Relaxed structures from a DFT study of Al on Hf's site next to S on O's site in HfO2 (P21/c)

They can include metastable forms and reference structures, such as a clean host or a free molecule. Learned potentials proposed many of the starting structures, and made any amorphous part.

A periodic cell (AlHf47O95S, charge +3), relaxed in HSE06:
144
Lattice="-4.2463 10.3485 -5.2284 4.2463 10.3485 5.2284 11.134 -5.1742 -5.2284" pbc="T T T"
Hf 7.733 7.536 -8.934
O 6.109 6.406 -7.899
O 6.517 3.914 -7.729
O 6.705 9.063 -7.714
O 8.67 6.756 -6.96
O 3.352 6.981 -7.014
O 8.502 1.831 -6.947
Hf -0.007 7.99 -6.754
Hf 5.081 8.043 -6.746
Al 6.091 5.195 -6.48
Hf 2.237 5.412 -6.361
Hf 7.354 0.205 -6.295
Hf 2.202 10.589 -6.34
Hf 7.351 10.551 -6.306
O 4.208 4.545 -6.246
O 9.09 -0.835 -6.049
S 8.323 5.551 -6.047
O -1.231 9.431 -5.956
O 9.063 9.429 -6.011
O 3.927 9.539 -6.047
O 0.666 6.511 -5.355
O 5.76 11.693 -5.36
O 10.881 -3.855 -5.308
O 5.767 1.318 -5.345
O 10.943 1.282 -5.349
O 5.717 6.532 -5.286
O 10.901 6.52 -5.326
O 0.632 11.678 -5.347
O 10.894 11.684 -5.317
O 6.174 3.859 -5.109
O 1.125 9.033 -5.127
O 6.221 9.042 -5.113
O 8.242 6.138 -4.575
O 8.085 0.882 -4.419
O 2.939 5.995 -4.438
O 2.948 11.243 -4.443
O 8.059 11.185 -4.418
O -2.169 11.262 -4.415
Hf 9.753 15.266 -4.181
Hf 9.798 -0.209 -4.146
Hf 9.79 10.125 -4.144
Hf -0.448 10.157 -4.135
Hf 4.647 10.163 -4.146
Hf 4.647 4.968 -4.049
Hf 9.965 4.978 -4.006
Hf 12.047 2.322 -3.7
Hf 6.895 2.4 -3.728
Hf 1.811 7.559 -3.744
Hf 6.823 7.62 -3.673
Hf 12.066 7.578 -3.677
Hf 1.799 12.735 -3.708
Hf 6.856 12.719 -3.735
Hf 12.015 12.773 -3.655
O 3.487 3.439 -3.453
O 8.63 3.546 -3.511
O 8.588 13.716 -3.498
O 8.626 -1.703 -3.425
O 3.512 8.62 -3.432
O 8.594 8.622 -3.421
O 3.501 13.829 -3.402
O -1.659 13.777 -3.343
O -1.712 8.789 -3.226
O 5.33 1.271 -2.745
O 10.456 1.252 -2.738
O 5.308 6.429 -2.696
O 10.491 6.435 -2.689
O 0.194 6.45 -2.741
O 0.219 11.623 -2.719
O 5.293 11.587 -2.721
O 10.471 11.597 -2.71
O 5.336 16.781 -2.726
O 5.794 -1.237 -2.513
O 0.692 3.931 -2.512
O 5.796 3.919 -2.488
O 10.973 3.915 -2.505
O 0.708 9.085 -2.528
O 5.803 9.062 -2.497
O 10.916 9.091 -2.503
O 0.715 14.3 -2.491
O 5.83 14.271 -2.513
O 7.679 6.806 -1.924
O 2.52 1.685 -1.828
O 12.774 1.686 -1.829
O 7.64 1.754 -1.849
O 2.503 6.868 -1.83
O 12.776 6.919 -1.786
O 2.515 12.077 -1.798
O 7.56 12.085 -1.793
O 2.535 17.236 -1.825
Hf -0.779 7.831 -1.614
Hf 9.303 13.001 -1.575
Hf -0.877 2.797 -1.522
Hf 4.235 2.769 -1.531
Hf 9.354 2.8 -1.54
Hf 4.205 7.959 -1.502
Hf 9.34 7.985 -1.53
Hf -0.753 13.225 -1.504
Hf 4.247 13.163 -1.526
Hf 1.33 0.209 -1.065
Hf 1.379 5.341 -1.08
Hf 6.461 5.381 -1.073
Hf 11.596 5.409 -1.053
Hf 6.414 10.544 -1.063
Hf 1.351 10.58 -1.106
Hf 1.358 15.793 -1.056
O 3.063 4.262 -0.78
O 8.176 4.291 -0.809
O 13.304 4.305 -0.828
O 3.02 9.458 -0.794
O 8.145 9.454 -0.799
O 3.054 14.66 -0.778
O 4.874 6.495 -0.096
O 10.005 6.528 -0.111
O 4.855 11.676 -0.096
O 0.045 8.997 0.025
O 0.253 3.8 0.126
O 5.372 3.838 0.126
O 10.48 3.851 0.089
O 5.338 9.015 0.117
O 10.492 9.038 0.104
O 0.278 14.215 0.123
O 5.403 14.19 0.084
O 0.237 19.362 0.132
O 2.092 6.016 0.807
O 12.3 6.033 0.826
O 7.221 6.087 0.768
O 2.025 11.178 0.825
O 7.19 11.222 0.784
O 2.112 16.481 0.838
Hf 3.802 4.939 1.106
Hf 8.923 4.976 1.075
Hf 3.774 10.13 1.108
Hf 8.906 10.136 1.087
Hf 3.816 15.304 1.057
Hf 6.016 7.551 1.535
Hf 11.135 7.575 1.526
Hf 6.003 12.703 1.525
O 2.592 8.613 1.799
O 7.716 8.665 1.838
O 2.634 13.815 1.81
O 4.45 6.431 2.519
O 4.43 11.606 2.521
O 4.905 9.094 2.738
Hf 3.357 7.96 3.701

A periodic cell (AlHf47O95S, charge -1), relaxed in HSE06:
144
Lattice="-4.2463 10.3485 -5.2284 4.2463 10.3485 5.2284 11.134 -5.1742 -5.2284" pbc="T T T"
Hf 7.748 7.519 -8.924
O 5.995 6.716 -8.236
O 6.682 9.146 -7.723
S 6.906 4.231 -7.585
O 8.575 1.668 -7.09
O 3.407 6.877 -7.055
O 8.442 6.909 -6.992
Hf 5.164 7.93 -6.777
Hf -0.025 7.972 -6.752
Hf 5.067 2.803 -6.681
Hf 7.35 0.23 -6.331
Hf 2.214 5.409 -6.315
Hf 2.228 10.544 -6.3
Hf 7.335 10.572 -6.314
O 9.044 -0.9 -6.01
O 3.877 4.278 -5.996
O 9.114 4.37 -5.959
Al 7.685 5.613 -6.003
O 3.925 9.445 -6.001
O -1.193 9.467 -6.026
O 9.052 9.479 -6.008
O 10.923 -3.867 -5.429
O 5.757 1.262 -5.363
O 5.969 6.443 -5.42
O 10.909 11.654 -5.367
O 10.898 1.342 -5.349
O 0.638 6.502 -5.34
O 10.91 6.511 -5.327
O 0.647 11.674 -5.336
O 5.775 11.68 -5.34
O 1.118 9.012 -5.105
O 6.246 9.011 -5.107
O 6.118 3.714 -4.985
O 8.104 0.925 -4.471
O 2.986 6.095 -4.458
O -2.168 11.222 -4.437
O 2.956 11.221 -4.42
O 8.094 11.242 -4.428
O 8.182 6.089 -4.349
Hf 4.705 4.952 -4.151
Hf 9.738 15.407 -4.222
Hf 9.787 -0.214 -4.131
Hf 9.856 4.933 -4.094
Hf -0.457 10.134 -4.139
Hf 4.672 10.125 -4.147
Hf 9.803 10.146 -4.137
Hf 12.069 12.674 -3.771
Hf 6.898 2.357 -3.682
Hf 12.035 2.361 -3.701
Hf 1.774 7.543 -3.694
Hf 6.908 7.555 -3.708
Hf 12.033 7.556 -3.702
Hf 1.767 12.714 -3.694
Hf 6.924 12.739 -3.701
O -1.575 8.584 -3.451
O 8.522 -1.593 -3.366
O 3.479 3.5 -3.38
O 8.61 3.473 -3.382
O 3.478 8.651 -3.391
O 8.611 8.665 -3.395
O -1.659 13.815 -3.376
O 3.484 13.809 -3.415
O 8.63 13.835 -3.406
O 5.337 6.446 -2.762
O 10.479 11.635 -2.751
O 5.329 1.256 -2.727
O 10.449 1.281 -2.73
O 0.221 6.419 -2.729
O 10.47 6.444 -2.712
O 0.188 11.602 -2.718
O 5.329 11.609 -2.738
O 5.319 16.79 -2.723
O 5.777 -1.253 -2.489
O 0.682 3.913 -2.496
O 10.938 3.914 -2.487
O 0.681 9.096 -2.48
O 5.804 9.094 -2.505
O 10.931 9.103 -2.5
O 0.665 14.248 -2.491
O 5.802 14.277 -2.503
O 5.798 3.929 -2.442
O 2.533 1.695 -1.832
O 7.652 1.694 -1.79
O 12.775 1.705 -1.815
O 2.531 6.866 -1.817
O 7.631 6.898 -1.801
O 12.778 6.886 -1.824
O 7.628 12.05 -1.823
O 2.519 12.053 -1.817
O 2.506 17.23 -1.816
Hf -0.891 2.806 -1.535
Hf 4.235 2.808 -1.515
Hf 9.354 2.798 -1.516
Hf -0.919 8.01 -1.516
Hf 4.233 7.976 -1.531
Hf 9.348 7.99 -1.519
Hf -0.934 13.139 -1.513
Hf 4.241 13.144 -1.539
Hf 1.343 0.204 -1.109
Hf 1.324 5.391 -1.083
Hf 6.462 5.395 -1.081
Hf 11.552 5.411 -1.102
Hf 1.331 10.566 -1.081
Hf 6.447 10.561 -1.096
Hf 1.335 15.71 -1.108
O 3.028 4.274 -0.769
O 8.17 4.297 -0.786
O 13.27 4.31 -0.838
O 3.051 9.471 -0.797
O 8.155 9.465 -0.788
O 3.059 14.632 -0.809
O 4.884 6.5 -0.125
O 9.964 6.51 -0.12
O 4.892 11.677 -0.128
O 0.221 3.834 0.12
O 5.352 3.841 0.139
O 10.487 3.851 0.114
O 0.281 9.015 0.139
O 5.366 9.014 0.106
O 10.479 9.013 0.113
O 0.234 14.191 0.116
O 5.369 14.19 0.116
O 0.221 19.334 0.058
O 2.075 6.047 0.798
O 7.192 6.041 0.814
O 12.256 6.086 0.76
O 2.085 11.232 0.801
O 7.213 11.242 0.784
O 2.101 16.364 0.767
Hf 3.778 4.938 1.1
Hf 8.919 4.964 1.091
Hf 3.796 10.134 1.08
Hf 8.915 10.135 1.086
Hf 3.817 15.3 1.084
Hf 6.012 7.542 1.521
Hf 11.131 7.584 1.545
Hf 6.034 12.725 1.526
O 2.618 8.632 1.811
O 7.722 8.637 1.817
O 2.613 13.82 1.813
O 4.446 6.422 2.49
O 4.464 11.607 2.467
O 4.928 9.09 2.707
Hf 3.354 7.982 3.697

A periodic cell (AlHf47O95S, charge +3), relaxed in DD-r2SCAN (22% exact exchange):
144
Lattice="-4.2408 10.328 -5.2028 4.2408 10.328 5.2028 11.0645 -5.164 -5.2028" pbc="T T T"
Hf 7.671 7.522 -8.891
O 6.054 6.392 -7.859
O 6.466 3.908 -7.697
O 6.656 9.047 -7.68
O 3.302 6.984 -6.963
O 8.423 1.851 -6.892
O 8.596 6.758 -6.915
Hf -0.023 7.97 -6.723
Hf 5.038 8.022 -6.713
Al 6.042 5.183 -6.454
Hf 7.3 0.202 -6.265
Hf 2.208 5.396 -6.33
Hf 7.295 10.527 -6.276
Hf 2.174 10.564 -6.311
O 4.174 4.547 -6.233
O 9.045 -0.811 -6.04
S 8.265 5.538 -6.024
O 9.012 9.427 -5.997
O 3.908 9.54 -6.037
O -1.228 9.43 -5.947
O 10.806 -3.845 -5.279
O 5.718 1.317 -5.314
O 10.867 1.285 -5.318
O 0.642 6.499 -5.324
O 5.672 6.516 -5.262
O 10.826 6.512 -5.297
O 0.61 11.657 -5.318
O 5.71 11.671 -5.329
O 10.818 11.663 -5.286
O 6.129 3.85 -5.092
O 1.112 9.013 -5.107
O 6.183 9.018 -5.093
O 8.179 6.106 -4.549
O 8.021 0.86 -4.38
O 2.9 5.966 -4.401
O 7.992 11.142 -4.376
O -2.18 11.225 -4.383
O 2.907 11.199 -4.403
Hf 9.695 15.24 -4.162
Hf 9.74 -0.206 -4.125
Hf -0.454 10.14 -4.117
Hf 4.616 10.144 -4.125
Hf 9.732 10.108 -4.123
Hf 4.613 4.96 -4.029
Hf 9.908 4.971 -3.987
Hf 11.976 2.322 -3.684
Hf 6.85 2.398 -3.712
Hf 1.79 7.547 -3.726
Hf 6.783 7.602 -3.661
Hf 11.995 7.566 -3.66
Hf 1.778 12.712 -3.691
Hf 6.811 12.698 -3.717
Hf 11.94 12.753 -3.637
O 3.474 3.413 -3.455
O 8.588 3.526 -3.508
O 8.551 13.669 -3.5
O 8.59 -1.722 -3.428
O 3.5 8.583 -3.434
O 8.559 8.582 -3.424
O 3.488 13.781 -3.403
O -1.65 13.738 -3.341
O -1.705 8.758 -3.227
O 10.391 1.249 -2.72
O 5.292 1.267 -2.728
O 0.178 6.436 -2.722
O 5.271 6.414 -2.681
O 10.427 6.421 -2.671
O 0.203 11.597 -2.702
O 5.254 11.562 -2.703
O 10.406 11.571 -2.692
O 5.297 16.746 -2.709
O 5.766 -1.232 -2.507
O 0.687 3.926 -2.506
O 5.767 3.913 -2.482
O 10.919 3.908 -2.497
O 5.775 9.047 -2.49
O 0.701 9.069 -2.519
O 10.863 9.075 -2.496
O 5.799 14.246 -2.506
O 0.712 14.274 -2.485
O 7.627 6.806 -1.902
O 2.49 1.702 -1.806
O 12.693 1.702 -1.803
O 7.585 1.768 -1.825
O 2.473 6.874 -1.805
O 12.694 6.926 -1.759
O 2.482 12.074 -1.771
O 7.501 12.087 -1.763
O 2.504 17.221 -1.8
Hf -0.786 7.819 -1.601
Hf 9.253 12.974 -1.564
Hf -0.875 2.789 -1.515
Hf 4.211 2.762 -1.524
Hf 9.306 2.791 -1.531
Hf 4.183 7.941 -1.496
Hf 9.293 7.966 -1.523
Hf 4.222 13.134 -1.518
Hf -0.751 13.198 -1.498
Hf 1.319 0.207 -1.063
Hf 1.365 5.33 -1.077
Hf 6.425 5.367 -1.068
Hf 6.379 10.521 -1.061
Hf 1.34 10.555 -1.101
Hf 1.347 15.759 -1.051
Hf 11.535 5.395 -1.048
O 3.059 4.275 -0.796
O 8.148 4.3 -0.821
O 13.252 4.317 -0.843
O 3.019 9.462 -0.81
O 8.117 9.456 -0.817
O 3.05 14.651 -0.791
O 4.845 6.484 -0.093
O 9.951 6.517 -0.106
O 4.824 11.655 -0.092
O 0.057 8.983 0.023
O 0.259 3.793 0.119
O 5.351 3.828 0.119
O 10.436 3.841 0.084
O 5.319 8.996 0.111
O 10.449 9.018 0.098
O 0.284 14.186 0.117
O 5.383 14.161 0.079
O 0.243 19.322 0.125
O 2.069 5.986 0.818
O 12.227 6 0.839
O 7.175 6.055 0.781
O 2.001 11.133 0.841
O 7.143 11.179 0.797
O 2.091 16.432 0.851
Hf 3.788 4.934 1.099
Hf 8.885 4.968 1.071
Hf 3.761 10.113 1.103
Hf 8.868 10.12 1.08
Hf 3.802 15.279 1.053
Hf 5.989 7.539 1.526
Hf 11.084 7.563 1.517
Hf 5.978 12.682 1.514
O 2.601 8.575 1.772
O 7.7 8.626 1.809
O 2.642 13.766 1.782
O 4.429 6.416 2.51
O 4.411 11.581 2.512
O 4.896 9.078 2.719
Hf 3.353 7.941 3.683

A periodic cell (AlHf47O95S, charge -1), relaxed in DD-r2SCAN (22% exact exchange):
144
Lattice="-4.2408 10.328 -5.2028 4.2408 10.328 5.2028 11.0645 -5.164 -5.2028" pbc="T T T"
Hf 7.685 7.506 -8.879
O 5.936 6.704 -8.193
O 6.637 9.13 -7.691
S 6.861 4.233 -7.559
O 8.505 1.682 -7.044
O 3.359 6.885 -7.004
O 8.37 6.907 -6.94
Hf 5.033 2.798 -6.653
Hf 5.121 7.917 -6.741
Hf -0.041 7.955 -6.718
Hf 7.297 0.229 -6.3
Hf 2.187 5.396 -6.284
Hf 2.199 10.522 -6.27
Hf 7.282 10.549 -6.283
O 8.999 -0.878 -5.998
O 3.859 4.289 -5.984
Al 7.629 5.596 -5.965
O 3.904 9.449 -5.986
O -1.186 9.472 -6.016
O 9.005 9.479 -5.995
O 9.065 4.376 -5.94
O 10.854 -3.856 -5.399
O 5.918 6.432 -5.389
O 5.711 1.268 -5.331
O 10.826 1.343 -5.318
O 0.616 6.493 -5.309
O 10.836 6.501 -5.296
O 10.836 11.634 -5.336
O 0.626 11.656 -5.306
O 5.728 11.66 -5.308
O 1.107 8.994 -5.085
O 6.209 8.993 -5.087
O 6.093 3.715 -4.97
O 8.044 0.911 -4.436
O 2.949 6.066 -4.42
O -2.177 11.187 -4.403
O 2.916 11.18 -4.379
O 8.03 11.2 -4.388
O 8.114 6.056 -4.309
Hf 9.681 15.383 -4.204
Hf 9.733 -0.208 -4.111
Hf 4.679 4.949 -4.136
Hf 9.801 4.927 -4.073
Hf -0.462 10.12 -4.12
Hf 4.641 10.111 -4.126
Hf 9.748 10.131 -4.117
Hf 12.002 12.653 -3.756
Hf 6.855 2.359 -3.664
Hf 11.967 2.361 -3.682
Hf 1.755 7.534 -3.676
Hf 6.865 7.546 -3.689
Hf 11.964 7.546 -3.684
Hf 1.749 12.694 -3.677
Hf 6.881 12.719 -3.684
O -1.56 8.55 -3.453
O 8.481 -1.599 -3.363
O 8.575 3.45 -3.378
O 3.469 3.478 -3.382
O 3.468 8.616 -3.391
O 8.577 8.628 -3.398
O -1.647 13.771 -3.373
O 3.474 13.763 -3.417
O 8.593 13.793 -3.409
O 5.292 1.255 -2.709
O 10.387 1.278 -2.711
O 0.207 6.407 -2.71
O 5.3 6.434 -2.743
O 10.406 6.431 -2.694
O 0.176 11.58 -2.7
O 5.292 11.586 -2.72
O 10.416 11.614 -2.732
O 5.281 16.757 -2.705
O 5.749 -1.245 -2.481
O 0.681 3.911 -2.489
O 10.888 3.91 -2.48
O 0.68 9.082 -2.473
O 5.778 9.08 -2.498
O 10.88 9.09 -2.494
O 0.662 14.223 -2.484
O 5.776 14.253 -2.496
O 5.773 3.926 -2.438
O 2.505 1.714 -1.808
O 7.598 1.712 -1.764
O 12.697 1.723 -1.788
O 2.502 6.873 -1.789
O 7.577 6.908 -1.773
O 12.699 6.894 -1.798
O 7.575 12.05 -1.797
O 2.49 12.052 -1.789
O 2.475 17.221 -1.787
Hf -0.886 2.799 -1.529
Hf 4.214 2.802 -1.51
Hf 9.308 2.792 -1.507
Hf -0.913 7.992 -1.509
Hf 4.212 7.959 -1.523
Hf 9.303 7.973 -1.511
Hf -0.931 13.11 -1.506
Hf 4.221 13.117 -1.531
Hf 1.335 0.203 -1.106
Hf 1.315 5.378 -1.077
Hf 6.428 5.383 -1.075
Hf 11.493 5.4 -1.097
Hf 1.323 10.544 -1.077
Hf 6.415 10.54 -1.092
Hf 1.327 15.677 -1.104
O 13.22 4.324 -0.854
O 3.026 4.286 -0.782
O 8.145 4.312 -0.799
O 3.051 9.475 -0.812
O 8.131 9.47 -0.803
O 3.06 14.628 -0.825
O 4.856 6.491 -0.118
O 9.911 6.503 -0.114
O 4.864 11.658 -0.122
O 0.231 19.295 0.049
O 0.229 3.825 0.115
O 5.336 3.834 0.132
O 10.445 3.844 0.109
O 0.288 8.996 0.132
O 5.349 8.996 0.099
O 10.438 8.998 0.107
O 0.242 14.162 0.109
O 5.352 14.163 0.11
O 2.055 6.016 0.813
O 7.147 6.01 0.829
O 12.187 6.057 0.773
O 2.065 11.191 0.815
O 7.168 11.201 0.798
O 2.08 16.312 0.78
Hf 3.767 4.933 1.095
Hf 8.883 4.96 1.087
Hf 3.784 10.119 1.074
Hf 8.878 10.121 1.081
Hf 3.805 15.275 1.079
Hf 5.988 7.533 1.513
Hf 11.081 7.575 1.537
Hf 6.011 12.706 1.517
O 2.628 8.596 1.783
O 7.707 8.601 1.789
O 2.623 13.774 1.785
O 4.427 6.409 2.483
O 4.446 11.585 2.459
O 4.921 9.077 2.686
Hf 3.353 7.964 3.677

A periodic cell (AlHf47O95S, charge +3), relaxed in r2SCAN:
144
Lattice="-4.2421 10.3633 -5.2226 4.2421 10.3633 5.2226 11.0983 -5.1817 -5.2226" pbc="T T T"
Hf 7.699 7.543 -8.926
O 6.078 6.415 -7.895
O 6.497 3.921 -7.726
O 6.687 9.079 -7.708
O 3.323 7.008 -6.989
O 8.455 1.859 -6.915
O 8.628 6.786 -6.942
Hf -0.011 8.003 -6.746
Hf 5.062 8.056 -6.737
Al 6.066 5.204 -6.48
Hf 2.221 5.419 -6.355
Hf 7.326 0.207 -6.291
O 4.189 4.561 -6.257
Hf 2.186 10.605 -6.337
Hf 7.321 10.568 -6.302
O 9.073 -0.814 -6.065
O 3.924 9.573 -6.062
S 8.297 5.552 -6.044
O -1.222 9.464 -5.973
O 9.042 9.46 -6.023
O 5.729 11.712 -5.351
O 10.836 -3.858 -5.303
O 5.737 1.321 -5.336
O 10.896 1.288 -5.339
O 0.648 6.523 -5.345
O 5.69 6.544 -5.283
O 10.86 6.536 -5.318
O 0.616 11.698 -5.34
O 10.847 11.704 -5.308
O 6.155 3.862 -5.11
O 1.126 9.044 -5.124
O 6.209 9.051 -5.111
O 8.204 6.123 -4.552
O 8.048 0.863 -4.394
O 2.915 5.988 -4.416
O 2.923 11.238 -4.418
O 8.019 11.181 -4.391
O -2.178 11.263 -4.398
Hf 9.725 15.287 -4.179
Hf 9.771 -0.212 -4.139
Hf 9.762 10.137 -4.137
Hf -0.447 10.171 -4.13
Hf 4.635 10.175 -4.139
Hf 4.631 4.972 -4.043
Hf 9.94 4.98 -4.002
Hf 12.009 2.325 -3.699
Hf 6.872 2.402 -3.727
Hf 1.799 7.569 -3.742
Hf 6.799 7.626 -3.675
Hf 12.027 7.586 -3.676
Hf 6.831 12.737 -3.733
Hf 1.786 12.751 -3.707
Hf 11.972 12.792 -3.652
O 3.485 3.426 -3.468
O 8.613 3.535 -3.522
O 3.511 8.613 -3.45
O 8.573 13.716 -3.517
O 8.612 -1.728 -3.443
O 8.582 8.611 -3.44
O -1.65 13.785 -3.355
O 3.5 13.828 -3.418
O -1.706 8.787 -3.243
O 5.304 1.271 -2.741
O 10.416 1.252 -2.732
O 5.283 6.435 -2.693
O 10.451 6.442 -2.683
O 0.179 6.458 -2.733
O 0.205 11.637 -2.715
O 5.266 11.6 -2.715
O 10.431 11.609 -2.704
O 5.31 16.802 -2.72
O 5.787 -1.235 -2.514
O 0.696 3.941 -2.514
O 5.788 3.926 -2.488
O 10.953 3.921 -2.503
O 0.711 9.103 -2.527
O 5.795 9.078 -2.498
O 10.895 9.106 -2.503
O 0.722 14.323 -2.491
O 5.82 14.295 -2.514
O 7.646 6.834 -1.903
O 2.5 1.708 -1.81
O 12.728 1.708 -1.808
O 7.607 1.774 -1.829
O 2.483 6.898 -1.809
O 12.728 6.95 -1.764
O 2.493 12.115 -1.776
O 7.522 12.128 -1.768
O 2.514 17.282 -1.804
Hf -0.782 7.848 -1.607
Hf 9.278 13.019 -1.569
Hf -0.873 2.803 -1.52
Hf 4.226 2.776 -1.528
Hf 9.332 2.806 -1.536
Hf 4.197 7.972 -1.5
Hf 9.318 7.999 -1.527
Hf -0.747 13.247 -1.502
Hf 4.236 13.184 -1.522
Hf 1.323 0.213 -1.069
Hf 1.369 5.353 -1.082
Hf 6.44 5.39 -1.074
Hf 11.562 5.419 -1.054
Hf 1.344 10.596 -1.107
Hf 6.393 10.56 -1.066
Hf 1.35 15.819 -1.057
O 3.065 4.289 -0.799
O 8.166 4.315 -0.826
O 13.281 4.331 -0.849
O 3.028 9.494 -0.816
O 8.136 9.49 -0.822
O 3.056 14.701 -0.796
O 4.852 6.508 -0.095
O 9.969 6.54 -0.108
O 4.832 11.696 -0.095
O 0.063 9.01 0.024
O 0.262 3.804 0.12
O 5.366 3.84 0.122
O 10.462 3.854 0.086
O 5.336 9.026 0.113
O 10.476 9.049 0.101
O 0.288 14.235 0.121
O 5.398 14.209 0.081
O 0.248 19.388 0.126
O 2.074 6.006 0.824
O 12.256 6.022 0.843
O 7.19 6.073 0.788
O 2.009 11.172 0.845
O 7.16 11.217 0.803
O 2.096 16.488 0.857
Hf 3.796 4.944 1.106
Hf 8.905 4.981 1.076
Hf 3.77 10.143 1.108
Hf 8.888 10.149 1.086
Hf 3.809 15.326 1.058
Hf 5.999 7.56 1.53
Hf 11.105 7.584 1.522
Hf 5.987 12.721 1.518
O 2.602 8.605 1.775
O 7.714 8.655 1.813
O 2.643 13.814 1.786
O 4.432 6.437 2.518
O 4.413 11.621 2.519
O 4.907 9.11 2.731
Hf 3.357 7.973 3.698

A periodic cell (AlHf47O95S, charge -1), relaxed in r2SCAN:
144
Lattice="-4.2421 10.3633 -5.2226 4.2421 10.3633 5.2226 11.0983 -5.1817 -5.2226" pbc="T T T"
Hf 7.716 7.526 -8.914
O 5.961 6.726 -8.223
O 6.667 9.162 -7.717
S 6.888 4.244 -7.59
O 8.537 1.69 -7.067
O 3.379 6.91 -7.027
O 8.404 6.93 -6.967
Hf 5.146 7.947 -6.765
Hf 5.055 2.813 -6.678
Hf -0.028 7.987 -6.742
Hf 7.322 0.236 -6.326
Hf 2.2 5.42 -6.31
Hf 2.213 10.564 -6.295
Hf 7.306 10.591 -6.309
O 9.028 -0.879 -6.024
O 3.878 4.306 -6.009
O 9.095 4.388 -5.963
Al 7.651 5.614 -5.989
O -1.18 9.505 -6.041
O 3.922 9.483 -6.014
O 9.034 9.512 -6.02
O 10.884 -3.869 -5.421
O 5.729 1.276 -5.353
O 5.939 6.454 -5.415
O 10.865 11.674 -5.359
O 10.856 1.348 -5.34
O 0.622 6.516 -5.331
O 10.866 6.524 -5.318
O 0.632 11.697 -5.328
O 5.746 11.701 -5.331
O 1.121 9.024 -5.102
O 6.235 9.022 -5.104
O 6.123 3.731 -4.988
O 8.07 0.913 -4.449
O 2.964 6.086 -4.434
O -2.173 11.223 -4.418
O 2.931 11.218 -4.393
O 8.057 11.238 -4.402
O 8.14 6.074 -4.323
Hf 9.711 15.432 -4.219
Hf 9.763 -0.214 -4.125
Hf 9.833 4.939 -4.086
Hf 4.696 4.961 -4.148
Hf -0.454 10.15 -4.134
Hf 4.66 10.14 -4.14
Hf 9.779 10.161 -4.131
Hf 12.032 12.693 -3.771
Hf 6.876 2.362 -3.68
Hf 11.999 2.364 -3.698
Hf 1.763 7.554 -3.692
Hf 6.885 7.567 -3.705
Hf 11.996 7.567 -3.7
Hf 1.757 12.733 -3.692
Hf 6.9 12.758 -3.699
O -1.561 8.582 -3.467
O 8.505 -1.607 -3.381
O 3.481 3.489 -3.397
O 8.599 3.461 -3.393
O 3.48 8.645 -3.406
O 8.601 8.656 -3.413
O -1.647 13.819 -3.389
O 3.486 13.81 -3.432
O 8.615 13.84 -3.425
O 5.313 6.456 -2.757
O 5.305 1.259 -2.722
O 10.411 1.282 -2.724
O 0.209 6.427 -2.723
O 10.431 6.453 -2.706
O 0.177 11.618 -2.712
O 5.304 11.625 -2.732
O 10.44 11.652 -2.745
O 5.294 16.814 -2.717
O 5.77 -1.249 -2.488
O 0.69 3.924 -2.496
O 10.921 3.924 -2.486
O 0.689 9.113 -2.48
O 5.799 9.112 -2.505
O 10.913 9.122 -2.5
O 0.672 14.272 -2.491
O 5.797 14.302 -2.503
O 5.793 3.941 -2.446
O 2.515 1.72 -1.812
O 7.619 1.72 -1.767
O 12.73 1.729 -1.793
O 2.512 6.897 -1.794
O 7.599 6.932 -1.778
O 12.732 6.919 -1.802
O 2.501 12.094 -1.794
O 7.596 12.092 -1.802
O 2.486 17.279 -1.792
Hf -0.884 2.814 -1.532
Hf 4.228 2.816 -1.513
Hf 9.333 2.807 -1.511
Hf -0.911 8.024 -1.513
Hf 4.226 7.991 -1.528
Hf 9.328 8.006 -1.515
Hf -0.931 13.159 -1.51
Hf 4.234 13.167 -1.535
Hf 1.339 0.208 -1.112
Hf 1.318 5.402 -1.083
Hf 6.443 5.407 -1.082
Hf 11.52 5.423 -1.102
Hf 1.326 10.586 -1.082
Hf 6.429 10.581 -1.098
Hf 1.329 15.736 -1.11
O 13.25 4.339 -0.859
O 3.033 4.301 -0.787
O 8.163 4.327 -0.804
O 3.058 9.508 -0.817
O 8.15 9.504 -0.809
O 3.066 14.678 -0.83
O 4.864 6.514 -0.122
O 9.931 6.527 -0.116
O 4.872 11.699 -0.125
O 0.233 3.837 0.119
O 5.352 3.846 0.135
O 10.472 3.856 0.111
O 0.294 9.027 0.135
O 5.365 9.027 0.101
O 10.465 9.03 0.11
O 0.246 14.21 0.112
O 5.368 14.211 0.112
O 0.236 19.36 0.051
O 2.061 6.037 0.818
O 7.164 6.031 0.834
O 12.214 6.077 0.78
O 2.07 11.229 0.821
O 7.184 11.239 0.803
O 2.085 16.369 0.786
Hf 3.776 4.945 1.101
Hf 8.903 4.972 1.093
Hf 3.793 10.149 1.08
Hf 8.898 10.152 1.087
Hf 3.814 15.322 1.085
Hf 5.998 7.554 1.517
Hf 11.101 7.597 1.541
Hf 6.021 12.744 1.522
O 2.629 8.626 1.788
O 7.721 8.63 1.793
O 2.625 13.821 1.79
O 4.43 6.43 2.49
O 4.449 11.623 2.467
O 4.932 9.108 2.698
Hf 3.357 7.996 3.693
